Computed values

NH₂-covered Al-terminated Ni₂Al₃(10-11) (1.21 nm² surface supercell) was studied in r2SCAN+rVV10//rev-vdW-DF2 (remark: not checked against measurements; the surface itself rearranges; at best metastable in rev-vdW-DF2), where its mean energy of formation per adsorbate from NH₃(g) and H₂(g) at 14.9 per nm² equals -0.38 eV.